DFT results

Li2In5 (C2/m) by r2SCAN meta-GGA -> density 6.15 g/cm³, energy above competing phases 25 meV/atom, cohesive energy 2.37 eV/atom, states at Fermi level 0.31 per eV per atom
monoclinic MoTi5N6 (C2/m) by r²SCAN, harmonic -> lowest optical phonon at Γ (negative if imaginary) by r2SCAN -86 cm⁻¹, highest phonon at Γ without the LO shift by r2SCAN 617 cm⁻¹, lowest phonon among the waves that double the cell (negative if imaginary) by r2SCAN -90 cm⁻¹, most imaginary phonon (negative, or 0 if there is none) by r2SCAN -90 cm⁻¹, top of the phonon spectrum by r2SCAN 620 cm⁻¹
BaBiBS4 (P-1) by r2SCAN meta-GGA -> formation energy -1.1 eV per atom
Ba2ZrS4 (I4/mmm) by r2SCAN meta-GGA -> formation energy -2.2 eV per atom
antiperovskite Na3OI by r2SCAN meta-GGA -> density 3.45 g/cm³, energy above competing phases -1 meV/atom, cohesive energy 2.89 eV/atom
tetragonal Ag6SrSi2 (P4/mmm) by r2SCAN meta-GGA -> phonon-limited resistivity at 300 K along the best direction in r2SCAN, with any correction for spin-orbit coupling 10.68 μΩ cm
monoclinic SnCdAg2SeS3 (Cm) by HSE06 hybrid DFT -> complexity factor of the holes in HSE06 2.1, hole mass in HSE06, in the lightest direction 0.30 mₑ, hole mass in HSE06, in the heaviest direction 4.17 mₑ, least vertical distance from the holes' band to the next, near its edge, in HSE06 0.03 eV, assured complexity factor of the holes in HSE06 2.1, assured density-of-states mass of the holes in HSE06 1.05 mₑ
MgAg3Sn (Cmcm) by r2SCAN meta-GGA -> volume 19 Å³ per atom
orthorhombic Rb2SiAs2 (Ibam) by r²SCAN's bands fitted to HSE06's (with spin-orbit coupling) -> band gap of the bands used, in HSE06 with spin-orbit coupling 1.71 eV
θ-Ni2Si, (10-13) slab, non-spin-polarized by GGA-PBEsol -> surface energy 2.1 J/m²
AgCuZnSnTe4 (I-4) by HSE06+D3 -> volume 29 Å³ per atom
tetragonal GaSI (I41/a) by r²SCAN+rVV10 -> static dielectric constant 6